Computed values

C18H12N4 (P-1), +1.5% isotropic strain within the (001) plane by rVV10 → electron effective mass 1.34 m0
Zr4Mo4SiGe3 (Pm) by HISS → theoretical band-gap energy 0.00 eV
Cd3Sn3S4Se2 (C2/m) by LAK → theoretical min. direct gap 1.063 eV
Fe4Al3Ge (P4/mmm) by PET-OMat-S (machine-learned potential) → bulk modulus B 166 GPa
ZrSnTe4 (Cmc2_1), under uniaxial strain of +0.75% in the [010] direction by r²SCAN+D3(BJ) → mean atomic volume 32.1 Å^3/atom
BaCaSb (P4/nmm) by PET-MAD-S 1.6 (machine-learned potential) → bulk modulus B 31 GPa
Pd8InSn2 (C2/m), on the lattice of Au8InSn2 by rev-vdW-DF2 → DOS within ~0.4 eV of EF 0.488 states/eV per atom
gold (Fm-3m) by DFT-LDA → DOS within ~0.2 eV of EF 0.279 states/eV per atom, average band velocity magnitude at EF 13.49 10⁵ m/s
Ti2FeIr2PdTl2 (P-4m2) by HSE06 hybrid DFT → frequency of the lowest Γ-point optical mode (negative values denote imaginary frequencies) 74.90 cm-1
Mn16SnGe (C2/m) by HSE06 hybrid DFT → mean atomic volume 11.0 Å^3/atom
HfSnPt2Se8 (P2/m), -1.5% biaxial strain in the (001) plane by rev-vdW-DF2 → elastic strain energy 4.309 meV atom⁻¹, average in-plane stress (tensile positive) -1.932 GPa
Hf6PtSn (P-3) by PET-MAD-S 1.6 (machine-learned potential) → mean atomic volume 20.5 Å^3/atom
SrCaLa2Ag2S6 (Pm) by r²SCAN0 → theoretical band-gap energy 3.12 eV
B2 CoFe (Pm-3m) by PBEsol+SOC → DOS within ~0.2 eV of EF 0.840 states/eV per atom, largest on-site spin moment 2.690 μB, maximum absolute m_orb over all atomic sites 0.065 μB [experiment: ordered moment = 2.9 μB (for Fe, ordered alloy, neutron diffraction and magnetometer)]
Sc2Ni2S7 (Fd-3m) by PET-OMAD-S (machine-learned potential) → mean atomic volume 16.9 Å^3/atom
Ti2Co4IrPt (P4/mmm) by r2SCAN meta-GGA → DOS within ~0.2 eV of EF 0.854 states/eV per atom
CsNa2SbSe4 (I-42m), under uniaxial strain of +1.6% in the [100] direction by HSE06 hybrid DFT → theoretical min. direct gap 2.727 eV, direction-averaged hole mass mh (harmonic mean) 1.618 m0, elastic strain energy 0.678 meV atom⁻¹, longitudinal stress in uniaxial tension (+) or compression (−) 0.419 GPa
Zr3MoRu2Si3 (Amm2), under uniaxial strain of -1% in the [001] direction by optB88-vdW (remark: doubtful: the average over energy may be far from the value at the Fermi level itself, and can even change the other way) → DOS within ~0.2 eV of EF 0.366 states/eV per atom
CrAsS4 (C2/m), C2/m starting geometry (form 2) by HSE06 hybrid DFT (remark: doubtful: it includes the strain energy of another functional's geometry) → E − E(C2/m, form 1) 60.41 meV atom⁻¹
Hf3ZrO8 (I-42m), -1% isotropic strain within the (001) plane by r2SCAN meta-GGA → elastic strain energy 4.255 meV atom⁻¹, average in-plane stress (tensile positive) -6.209 GPa
BAl4As4Sb (I-4m2) by DFT (PBEsol) → frequency of the lowest Γ-point optical mode (negative values denote imaginary frequencies) 52.23 cm-1
Ir2NiCu2Al5 (Cm) by r2SCAN meta-GGA → calculated density 8.223 g/cc, ⟨dNN⟩ 2.453 angstrom, lattice parameter along the a axis 11.96 angstrom, b 4.141 angstrom, unit cell dimension c 6.880 angstrom, lattice angle β of the conventional cell 123.3 degrees
Fe2CuCo2NiGa2 (P-4m2) by DFT (PBEsol) → mean atomic volume 11.4 Å^3/atom
La3NbO7 (Cmcm) by HSE06 hybrid DFT → longest Nb–X distance (X = first-shell neighbor) 1.996 angstrom
SrCaSnPbTe4 (P2/m) by WC (remark: doubtful: it includes the strain energy of another functional's geometry) → formation energy from the elements -1.03 eV atom⁻¹
K2PdBr3Cl (Amm2) by HSE06 hybrid DFT → theoretical band-gap energy 2.71 eV
Mg6S5Se (C2/m) by r2SCAN meta-GGA → aggregate shear-wave velocity VS 4.339 km s⁻¹, elastic Debye temperature θD 545.0 K
RbLiAg2Te2 (P-3m1) by PET-MAD-S 1.6 (machine-learned potential) → frequency of the lowest Γ-point optical mode (negative values denote imaginary frequencies) 16.36 cm-1
SrCa3Au4 (P3m1) by PET-OMAD-S (machine-learned potential) → formation energy from the elements -0.54 eV atom⁻¹
B2 RuGa (Pm-3m), -1.5% isotropic strain within the (001) plane by HSE06 hybrid DFT → theoretical band-gap energy 0.00 eV
Ca2Cr2O5 (P4/mmm) by r2SCAN meta-GGA (remark: not the ground state) → DOS within ~0.2 eV of EF 0.290 states/eV per atom, spin polarization near EF 99.82 %, largest on-site spin moment 2.401 μB
WGeO4 (Pnna), (001)-plane biaxial strain: +2%, cell clamped out of plane by PET-MAD-S 1.6 (machine-learned potential) → elastic strain energy 6.293 meV atom⁻¹, average in-plane stress (tensile positive) 3.684 GPa